First-principles data

Task: estimate the LDA result for Cs3K2AgSb2 in R-3m, no. 166 (ε_biax = -1.5% in the (0001) plane).
Answer: calculated smallest direct gap 1.420 eV

Task: estimate the WC result for Fe2Ni in Cmmm, no. 65.
Answer: total magnetic moment per atom 1.86 μ_B/atom